Calculated properties

Calculations on CrMn₃Te₈ [No. 166] with rVV10 yield an elastic stiffness c13 of 19.97 GPa, an elastic stiffness c33 of 45.03 GPa, an elastic stiffness c44 of 6.17 GPa, a largest atomic spin magnetic moment of 3.191 Bohr magnetons and a Hill-averaged Poisson ratio of 0.328.
Calculations on RhPCl₂ [No. 156] with rVV10 yield an elastic stiffness c13 of 17.24 GPa, an elastic stiffness c33 of 54.46 GPa, an elastic stiffness c44 of 8.89 GPa and a Hill-averaged Poisson ratio of 0.304.
Calculations on TiRh₂Si [No. 139] with DFT (PBEsol) yield an elastic stiffness c13 of 180.7 GPa, an elastic stiffness c33 of 352.1 GPa, an elastic stiffness c44 of 67.61 GPa and a Hill-averaged Poisson ratio of 0.380.
With DFT (PBEsol), we obtain for Zr₄CoAg [No. 123] an elastic stiffness c13 of 98.58 GPa, an elastic stiffness c33 of 155.0 GPa, an elastic stiffness c44 of 56.77 GPa, a largest atomic spin magnetic moment of 0.605 Bohr magnetons, a Hill-averaged Poisson ratio of 0.332 and a longitudinal sound velocity v_l (polycrystalline) of 4.862 km s⁻¹.
With rVV10, we obtain for CdAt2 [R-3m] an elastic stiffness c13 of 12.42 GPa, an elastic stiffness c33 of 28.02 GPa, an elastic stiffness c44 of 5.83 GPa and a Hill-averaged Poisson ratio of 0.323.
Calculations on TiAgAl2 [I-4m2] with PBEsol+SOC yield an elastic stiffness c13 of 81.98 GPa, an elastic stiffness c33 of 167.0 GPa, an elastic stiffness c44 of 51.64 GPa, a Hill-averaged Poisson ratio of 0.296, a longitudinal sound velocity v_l (polycrystalline) of 5.836 km s⁻¹ and a polycrystalline transverse sound velocity of 3.141 km s⁻¹.
Calculations on Pt₄Ni₃Ga [No. 139] with DFT (PBEsol) yield an elastic stiffness c13 of 202.6 GPa, an elastic stiffness c33 of 301.4 GPa, an elastic stiffness c44 of 114.2 GPa, a largest atomic spin magnetic moment of 0.636 Bohr magnetons, a Hill-averaged Poisson ratio of 0.334 and a longitudinal sound velocity v_l (polycrystalline) of 4.740 km s⁻¹.
Calculations on Fe₃Co₂Pt [No. 164] with r2SCAN meta-GGA yield an elastic stiffness c13 of 139.1 GPa, an elastic stiffness c33 of 334.8 GPa, an elastic stiffness c44 of 51.01 GPa, a largest atomic spin magnetic moment of 3.192 Bohr magnetons, a Hill-averaged Poisson ratio of 0.353 and a longitudinal sound velocity v_l (polycrystalline) of 5.144 km s⁻¹.
Calculations on HgSbAs [No. 160] with DFT (PBEsol) yield an elastic stiffness c13 of 16.46 GPa, an elastic stiffness c33 of 33.22 GPa, an elastic stiffness c44 of 12.03 GPa, a Hill-averaged Poisson ratio of 0.297, a longitudinal sound velocity v_l (polycrystalline) of 2.341 km s⁻¹ and a polycrystalline transverse sound velocity of 1.258 km s⁻¹.
With DFT (PBEsol), we obtain for GdAgSi [No. 189] an elastic stiffness c13 of 71.76 GPa, an elastic stiffness c33 of 162.8 GPa, an elastic stiffness c44 of 73.37 GPa, a largest atomic spin magnetic moment of 6.995 Bohr magnetons, a Hill-averaged Poisson ratio of 0.258 and a longitudinal sound velocity v_l (polycrystalline) of 4.543 km s⁻¹.
Calculations on Co₁₁Pd₃ [No. 156] with DFT (PBEsol) yield an elastic stiffness c13 of 133.9 GPa, an elastic stiffness c33 of 410.2 GPa, an elastic stiffness c44 of 85.35 GPa, a largest atomic spin magnetic moment of 1.783 Bohr magnetons and a Hill-averaged Poisson ratio of 0.308.
With DFT (PBEsol), we obtain for NaIrS₂ [No. 164] an elastic stiffness c13 of 40.87 GPa, an elastic stiffness c33 of 97.05 GPa, an elastic stiffness c44 of 26.98 GPa, a Hill-averaged Poisson ratio of 0.280, a longitudinal sound velocity v_l (polycrystalline) of 4.496 km s⁻¹ and a polycrystalline transverse sound velocity of 2.486 km s⁻¹.
With DFT (PBEsol), we obtain for Cs₂MgSnTe₄ [No. 121] an elastic stiffness c13 of 7.67 GPa, an elastic stiffness c33 of 44.90 GPa, an elastic stiffness c44 of 8.20 GPa, a Hill-averaged Poisson ratio of 0.274, a longitudinal sound velocity v_l (polycrystalline) of 2.385 km s⁻¹ and a polycrystalline transverse sound velocity of 1.331 km s⁻¹.
With DFT (PBEsol), we obtain for IrCo₁₁ [No. 187] an elastic stiffness c13 of 128.9 GPa, an elastic stiffness c33 of 447.7 GPa, an elastic stiffness c44 of 109.6 GPa, a largest atomic spin magnetic moment of 1.667 Bohr magnetons and a Hill-averaged Poisson ratio of 0.285.
Calculations on Cd₂Zn₃S₂Se₃ [No. 160] with DFT (PBEsol) yield an elastic stiffness c13 of 41.64 GPa, an elastic stiffness c33 of 113.7 GPa, an elastic stiffness c44 of 19.79 GPa, a Hill-averaged Poisson ratio of 0.336, a longitudinal sound velocity v_l (polycrystalline) of 4.249 km s⁻¹ and a polycrystalline transverse sound velocity of 2.114 km s⁻¹.
With DFT-LDA, we obtain for RuNi₂Cu [No. 123] an elastic stiffness c13 of 219.6 GPa, an elastic stiffness c33 of 320.5 GPa, an elastic stiffness c44 of 173.1 GPa, a Hill-averaged Poisson ratio of 0.305, a longitudinal sound velocity v_l (polycrystalline) of 6.309 km s⁻¹ and a polycrystalline transverse sound velocity of 3.344 km s⁻¹.